the InAlP₂(110)/Yb₃Si₅ interface was studied in r²SCAN with HSE06 band edges (remark: this method failed a lab check: a barrier's change between two contacts on one III–V crystal; this method failed a lab check: a barrier's change between two nitrides or other such compounds on Si or Ge), where its n-SBH equals 0.981 eV and its p-SBH equals 1.25 eV.

The (131) surface of Cr5B6 (Cmmm) (no spin) was studied in PBEsol, where its surface energy equals 2.77 J/m^2.